DFT results

ordered Hf₀.₅Zr₀.₅Cu (space group No. 99) by optB88-vdW → enthalpy of formation -0.17 eV atom⁻¹
AgHg2AlSe4 (space group I-42m) by LDA → enthalpy of formation -0.39 eV atom⁻¹
CsK3RbF5 (space group Cm) by PBEsol → enthalpy of formation -2.68 eV atom⁻¹
ordered AlTe₀.₂₅Se₀.₅S₀.₂₅ (space group No. 6) by rVV10 → enthalpy of formation -0.69 eV atom⁻¹